Calculated properties

Formula & Space group & System & Theory & Remark & Result \\
\hline
ordered Zr$_{0.25}$Ti$_{0.75}$N & C2/m, #12 & (010) surface plane, film thickness 7.6 Å & DFT (PBE) & - & density of electronic states g(E) within roughly 0.2 eV on either side of the Fermi level 0.493 states/eV per atom \\
molybdenum monophosphide (MoP) & P$\bar{6}$m2, #187 & (11$\bar{2}$0) surface plane, film thickness 11.2 Å & DFT (PBE) & - & density of electronic states g(E) within roughly 0.2 eV on either side of the Fermi level 0.726 states/eV per atom \\
L12 Pt$_3$Zn & - & (111) surface plane, film thickness 8.9 Å & LDA (VWN) & - & density of electronic states g(E) within roughly 0.2 eV on either side of the Fermi level 0.915 states/eV per atom \\
CoTe2 & - & (010) film, about 9 Å thick & DFT (PBE) & - & density of electronic states g(E) within roughly 0.2 eV on either side of the Fermi level 0.755 states/eV per atom; spin polarisation in the vicinity of the Fermi level -3.21 %; highest spin moment of any atom 0.065 Bohr magnetons \\
indium monobismuthide (InBi) & F$\bar{4}$3m, #216 & (110) surface plane, film thickness 7.1 Å & optB88-vdW & doubtful & density of electronic states g(E) within roughly 0.2 eV on either side of the Fermi level 0.127 states/eV per atom \\
beta-iron monoboride & - & (001) surface plane, film thickness 6.0 Å & DFT (PBEsol) & - & density of electronic states g(E) within roughly 0.2 eV on either side of the Fermi level 0.627 states/eV per atom; spin polarisation in the vicinity of the Fermi level -46.12 %; highest spin moment of any atom 1.999 Bohr magnetons \\
germanium monotelluride (GeTe) & - & slab cut parallel to the (100) plane, thickness ~12 Å, Cd replacing the outermost Ge atoms & DFT-LDA & - & density of electronic states g(E) within roughly 0.2 eV on either side of the Fermi level 0.295 states/eV per atom \\
Na3Sn & I4/mmm & (100) surface, 9.6 Å film & DFT (PBEsol) & - & density of electronic states g(E) within roughly 0.2 eV on either side of the Fermi level 0.592 states/eV per atom \\